Ti$_2$V$_3$ (space group Fmmm) | HSE | computed energy gap: 0.00 eV
TiMnCoSn (space group F$\bar{4}$3m) | r²SCAN | length of lattice vector a: 6.023 Å | volumetric mass density: 8.525 g cm⁻³ | nearest-neighbor distance averaged over all atoms: 2.608 Å
Ta$_2$WB$_4$ (space group Immm) | GGA-PBEsol | elastic Debye temperature θ$_D$: 594.1 K
Mg$_2$PdO$_4$ (space group Cmmm) | r²SCAN+D3(BJ) | harmonic mean of the directional hole effective masses: 1.891 m_e
Ru$_3$PtAl$_4$ (space group Pmmm) | BLYP | electronic DOS in a window of about ±0.2 eV centered on the Fermi energy: 0.508 states/eV per atom
Pd$_3$Au (space group I4/mmm), ε$_{biax}$ = -2.25% in the (100) plane | HSE | computed energy gap: 0.00 eV
CsHI$_2$ (space group I4/mcm) | sX-LDA | conduction-band effective mass: 0.64 m_e
Hf2WPd (space group P4/mmm) | PET-OMat-S (machine-learned potential) | heat of formation: -0.37 eV per atom